- Na₂Mg₃Mo₄O₁₆ (P1): r²SCAN modulus of elasticity in shear 28 GPa, Young's modulus (Y) 73 GPa
- La₂In₃Sn₃ (P4mm): r²SCAN cell volume per atom 27.5 Å³/atom